LAK gives HfSSe (P3m1, trigonal) a calculated minimum direct energy gap of 2.122 eV.